According to PBEsol, a (1 0 0)-oriented surface of SrIrNiSb2 [P4/nmm, #129] (film thickness 6.8 Å) has a work function of 3.85 eV.
At the r2SCAN level, a (10-10)-oriented surface of Y2RuIn3 [P6_3/mmc, #194] (film thickness 10.0 Å) shows a work function of 3.45 eV.